r2SCAN+D3(BJ) predicts that orthorhombic Sr<sub>2</sub>GeO<sub>4</sub> in Ama2 has a computed E<sub>g</sub>^dir of 4.008 eV. DFT-HSE06 gives rhombohedral BeHg<sub>2</sub>ZnTe<sub>4</sub> in R3m a computed E<sub>g</sub>^dir of 0.835 eV and a harmonic average of the effective mass of holes over crystal directions of 0.176 mₑ.